Computed values

dititanium nitride (Ti₂N) (P4₂/mnm), Br interstitial (Brᵢ), under 1 bar each of HBr and H2, if no compound forms by RPBE on rescaled r2SCAN geometries (remark: not checked against measurements) => log₁₀ solubility of Br (Br/host atomic ratio) at 100 °C -69.7, log₁₀ solubility of Br (Br/host atomic ratio) at 400 °C -40.9, log₁₀ solubility of Br (Br/host atomic ratio) at 800 °C -27.5
Ta2N (P-31m), interstitial Br, under 1 bar each of HBr and H2, if no compound forms by r2SCAN+rVV10 on rescaled r2SCAN geometries (remark: not checked against measurements; the lowest interstitial has a host atom off its site, which may take a high barrier to reach; in the undisturbed crystal it would dissolve less, bind to vacancies more strongly and perhaps move faster; the small cell strains the interstitial, raising its energy) => log₁₀ solubility of Br (Br/host atomic ratio) at 100 °C -113.5, log₁₀ solubility of Br (Br/host atomic ratio) at 400 °C -65.3, log₁₀ solubility of Br (Br/host atomic ratio) at 800 °C -42.9